compound	symmetry	case	functional	calculated band gap [eV]
Mg2Zn3S4Se	R3m	-	PBE	1.76
CuCd	Pm-3m	+0.5% biaxial strain in the (001) plane	r2SCAN	0.00